formula  functional  descent barrier [eV]
Cu deposited on Pd(100) at 310 K and 0.05 ML/s  DFT-PBE  0.503